Simulation summary

a-InGaZnO$_{4}$ (6.9 OH/nm²), surface Ga atom (bonded to 5 O; 4.4 Å below the adsorbate-free surface's top heavy atom) beside intact adsorbed Pt(MeCp)Me3, at a coverage of 0.86/nm²
functional: r²SCAN ΔSCF on r²SCAN+rVV10 geometries
remark: its lab check passed, but had no case like this; one small patch, and a learned potential made the glass; the surface is metastable, as it has a lower form; partly dissociated, with a bond stretched by over 18%; its calibration, in a metal, may not carry over; a bond of the surface opens
Ga 2p3/2 core-level binding energy (CLBE, from the surface's pre-adsorption vacuum level, aligned to one measured peak): 1122.02 eV

bare GaN(10-10), surface Ga atom (bonded to 4 N, and to Al of the adsorbate; 1.1 Å below the adsorbate-free surface's top heavy atom) beside reacted AlMe2(OiPr) (split into C4H10AlO (on Ga and N) and CH3 (on Ga)), coverage 1.01 per nm²
functional: HSE06 ΔSCF on r²SCAN+rVV10 geometries
remark: its lab check passed, but had no case like this; its calibration, in a metal, may not carry over; other products may be lower
Ga 2p3/2 core-level binding energy (CLBE, from the surface's pre-adsorption vacuum level, aligned to one measured peak): 1121.71 eV

AlN(0001) slab with three F adatoms per four first-layer Al atoms, Ga atom (bonded to 3 C, and to F of the surface) of intact adsorbed GaMe3, at a coverage of 1.00/nm²
functional: PBEsol ΔSCF on r²SCAN+rVV10 geometries
remark: its lab check passed, but had no case like this; the slab has an unscreened polarization field; the slab's own field lowers the top's lines by roughly 0.55 eV against the substrate's; its calibration, in a metal, may not carry over; at best metastable, as a reacted form is lower; a bond of the surface opens
Ga 2p3/2 core-level binding energy (CLBE, from the surface's pre-adsorption vacuum level, aligned to one measured peak): 1123.60 eV

bare (010)-oriented β-Ga$_{2}$O$_{3}$ surface, surface Ga atom (bonded to 3 O, and to Cl of the adsorbate; 0.1 Å below the adsorbate-free surface's top heavy atom; one of 4 alike) beside reacted Si2Cl6 (split into Cl4Si2 (on O) and 2 × Cl (on Ga)), at a coverage of 0.73/nm²
functional: r²SCAN ΔSCF on r²SCAN+rVV10 geometries
remark: its lab check passed, but had no case like this; the surface is metastable, as it has a lower form; its calibration, in a metal, may not carry over; other products may be lower
Ga 2p3/2 core-level binding energy (CLBE, from the surface's pre-adsorption vacuum level, aligned to one measured peak): 1123.43 eV

silanol-terminated α-quartz SiO$_{2}$(0001) slab (geminal SiOH: 9.7 nm⁻²), Ga atom (bonded to 3 Cl, and to O of the surface) of intact adsorbed GaCl3, at a coverage of 0.70/nm²
functional: PBEsol ΔSCF on r²SCAN+rVV10 geometries
remark: its lab check passed, but had no case like this; its calibration, in a metal, may not carry over
Ga 2p3/2 core-level binding energy (CLBE, from the surface's pre-adsorption vacuum level, aligned to one measured peak): 1124.15 eV